compound, system, theory, remark, result
unpassivated silicon (100) in the p(2×2) tilted-dimer structure, "N atom (bonded to N, and to Si of the surface) of intact adsorbed N2O, coverage 0.85 × 10¹⁴ cm⁻²", r2SCAN ΔSCF on r2SCAN+rVV10 geometries, "not checked against measurements; at best metastable, as a reacted form is lower", N 1s initial-state shift vs N bound to N in gaseous N₂O -1.83 eV
β-Si₃N₄ (0001) with surface densities of 6.0 nm⁻² for NH₂ and 6.0 nm⁻² for NH, "surface N atom (bonded to 2 H, and to O of the adsorbate; 1.1 Å above the adsorbate-free surface's top heavy atom) beside reacted O3 (split into O2 (on Si) and H2NO (with NH2 from the slab, with no bond to the surface)), coverage 0.67 × 10¹⁴ cm⁻²", r2SCAN ΔSCF on r2SCAN+rVV10 geometries, "its lab check passed, but had no case like this; other products may be lower", initial-state term of ΔEB(N 1s) relative to the substrate line 4.16 eV